Calculations on monoclinic Fe3RhIr6 (P21/m, #11) with r2SCAN yield an average Bader volume of Fe of 9.4 Å3, an average Bader volume of Rh of 13.0 Å3 and an average Bader volume of Ir of 15.8 Å3. With r2SCAN, we obtain for monoclinic LaNi3ZnAl (P2/m, #10) an unscreened free-carrier plasma energy ħω_p of 4.39 eV, a lowest unscreened intraband plasma energy over electric-field directions of 4.13 eV, a ħω of the lowest plasmon of 13.10 eV, a negative of the ratio of the real to the imaginary part of the permittivity at 633 nm of 0.36, a solar-weighted absorptance of an optically thick sample of 36 % and a visible light transmittance of a 10 nm film of 28 %. With r2SCAN, we obtain for orthorhombic Mn2PdN (Pmmn, #59) a net magnetic moment μ of 0.00 μB per atom. Calculations on trigonal TaNb3V8 (P3m1, #156) with r2SCAN yield an imaginary part of the interband dielectric function at 3 eV of 20 and an imaginary part of the interband dielectric function at 5 eV of 14.